When a complex of a vacant O site and Zr-site Ca in monoclinic zirconium dioxide [P2₁/c, no. 14] (charge -1, spin 1/2, on the O site with 3 Zr at a mean 2.09 Å, about C1 symmetry, nucleus: Zr with 7 O at 2.06 to 2.27 Å, 3.4 Å from the atom with the most spin) is calculated with HSE06 (remark: hardly checked against measurements for such a metal; the orbital term is left out, and may be large; the isotropic part lacks core polarization), the ⁹¹Zr dipolar hyperfine term T (A∥ = a_iso + 2T) is 0.45 MHz. When a complex of Hf-site W and Hf-site Al in ordered Hf₀.₅Zr₀.₅O₂ [Pc, no. 7] (polar orthorhombic phase, Hf and Zr in alternate (001) planes, charge -1, spin 1, about C1 symmetry, nucleus: Zr with 7 O at 2.09 to 2.29 Å, 3.38 Å from the atom with the most spin) is calculated with HSE06 (remark: hardly checked against measurements for such a metal; the isotropic part lacks core polarization), the ⁹¹Zr dipolar hyperfine term T (A∥ = a_iso + 2T) is -0.54 MHz.